Calculated properties

Task: estimate the transition-state theory on optB88-vdW//r²SCAN+rVV10 result for the reaction Ru(EtCp)(NC4H4) → Ru(EtCp)* + NC4H4* (Ru(EtCp)(NC4H4) = (ethylcyclopentadienyl)(pyrrolyl)ruthenium) at a full inhibitor layer of aniline (bound by aniline → C6H6N* + ½ H2; 5.4 per nm²), less one molecule per cell, on pristine Cu(111) (1.48 nm² cell, gas at 10 Pa) (remark: not checked against measurements; a higher saddle may lie on the way; a surface atom is drawn up, over an unknown barrier; from a constrained structure, not a true saddle; the product can fall back, so it assumes a further step that takes 1 s; with estimated vibrations).
Answer: log10 of the net rate per site in s⁻¹ at 150 °C, for this reaction in the absence of competing ones -24.9, log10 of the net rate per site in s⁻¹ at 250 °C, for this reaction in the absence of competing ones -22.3 and log10 of the net rate per site in s⁻¹ at 350 °C, for this reaction in the absence of competing ones -20.8

Task: estimate the transition-state theory on rev-vdW-DF2//r²SCAN+rVV10 result for the reaction [C2H5S]* + Ru(EtCp)2 → EtCp* + [C2H5S]Ru(EtCp) (Ru(EtCp)2 = bis(ethylcyclopentadienyl)ruthenium) at a full inhibitor layer of ethanethiol (bound by EtSH → C2H5S* + ½ H2; 5.0 per nm²) on clean TiN(100) (1.78 nm² cell, gas at 10 Pa) (remark: not checked against measurements; a higher saddle may lie on the way; no saddle was found; other bonds change too; the products lie above the transition state; with estimated vibrations).
Answer: log10 of the net rate per site in s⁻¹ at 150 °C, for this reaction in the absence of competing ones -39.5, log10 of the net rate per site in s⁻¹ at 250 °C, for this reaction in the absence of competing ones -31.3 and log10 of the net rate per site in s⁻¹ at 350 °C, for this reaction in the absence of competing ones -25.7

Q: What does transition-state theory on optB88-vdW//r²SCAN+rVV10 give for the reaction [C4H9S]* + Ru(EtCp)2 → EtCp* + [C4H9S]Ru(EtCp) (Ru(EtCp)2 = bis(ethylcyclopentadienyl)ruthenium) at a full inhibitor layer of butanethiol (bound by BuSH → C4H9S* + H*; 0.7 per nm²) on dehydrated amorphous SiO2 with 1.4 free OH groups per nm² and strained, exposed Si atoms (1.45 nm² cell, gas at 10 Pa) (remark: not checked against measurements; from a constrained structure, not a true saddle; one patch of a glass that a learned potential made; the slab has a lower form; with estimated vibrations)?
A: The log10 of the net rate per site in s⁻¹ at 150 °C, for this reaction in the absence of competing ones is -25.8, the log10 of the net rate per site in s⁻¹ at 250 °C, for this reaction in the absence of competing ones is -21.5 and the log10 of the net rate per site in s⁻¹ at 350 °C, for this reaction in the absence of competing ones is -18.6.

Task: estimate the transition-state theory on optB88-vdW//r²SCAN+rVV10 result for the reaction Hf(MeCp)2Me2 → Hf(MeCp)Me2* + MeCp* (Hf(MeCp)2Me2 = dimethylbis(methylcyclopentadienyl)hafnium) at a full inhibitor layer of aniline (bound by aniline → C6H6N* + ½ H2; 1.9 per nm²) on bare Ru(0001) (1.57 nm² cell, gas at 10 Pa) (remark: not checked against measurements; from a constrained structure, not a true saddle; other bonds change too; the product can fall back, so it assumes a further step that takes 1 s; with estimated vibrations).
Answer: log10 of the net rate per site in s⁻¹ at 150 °C, for this reaction in the absence of competing ones -17.3, log10 of the net rate per site in s⁻¹ at 250 °C, for this reaction in the absence of competing ones -16.9 and log10 of the net rate per site in s⁻¹ at 350 °C, for this reaction in the absence of competing ones -16.6

Q: What does transition-state theory on r²SCAN+rVV10 give for the reaction [C6H6N]* + GaCl3 → Cl* + [C6H6N]GaCl2 at a full inhibitor layer of aniline (bound by aniline + OH* → C6H6N* + H2O; 4.2 per nm²) on amorphous HfO2 with 6.7 OH/nm² (1.19 nm² cell, gas at 10 Pa) (remark: not checked against measurements; from a constrained structure, not a true saddle; in the adsorbed product the ligand only bridges to the surface; one patch of a glass that a learned potential made; the top may be a constrained point on the way into the layer; with estimated vibrations)?
A: The log10 of the net rate per site in s⁻¹ at 150 °C, for this reaction in the absence of competing ones is -0.3, the log10 of the net rate per site in s⁻¹ at 250 °C, for this reaction in the absence of competing ones is -0.4 and the log10 of the net rate per site in s⁻¹ at 350 °C, for this reaction in the absence of competing ones is -0.5.

Task: estimate the transition-state theory on rev-vdW-DF2//r²SCAN+rVV10 result for the reaction [C6H5N]H* + Hf(NEtMe)4 → [C6H5N]Hf(NEtMe)3* + HNEtMe (Hf(NEtMe)4 = tetrakis(ethylmethylamido)hafnium) at a full inhibitor layer of aniline (bound by aniline → C6H6N* + ½ H2; 2.7 per nm²) on pristine W(110) (1.48 nm² cell, gas at 10 Pa) (remark: not checked against measurements; with estimated vibrations).
Answer: log10 of the net rate per site in s⁻¹ at 150 °C, for this reaction in the absence of competing ones -5.4, log10 of the net rate per site in s⁻¹ at 250 °C, for this reaction in the absence of competing ones -5.8 and log10 of the net rate per site in s⁻¹ at 350 °C, for this reaction in the absence of competing ones -6.0

Q: What does transition-state theory on rev-vdW-DF2//r²SCAN+rVV10 give for the reaction C6H9* + H2 → hexyne + H* at a full inhibitor layer of 3-hexyne (bound by hexyne → C6H9* + ½ H2; 3.0 per nm²) on pristine Pt(111) (1.67 nm² cell, gas at 10 Pa) (remark: r2SCAN+rVV10 missed its lab check on layers' densities and losses; the loss may only thin the layer)?
A: The log10 of the net rate per site in s⁻¹ at 150 °C, for this reaction in the absence of competing ones is -5.9, the log10 of the net rate per site in s⁻¹ at 250 °C, for this reaction in the absence of competing ones is -3.3, the log10 of the net rate per site in s⁻¹ at 350 °C, for this reaction in the absence of competing ones is -2.2 and the log10 of the net rate per site in s⁻¹ at 450 °C, for this reaction in the absence of competing ones is -1.4.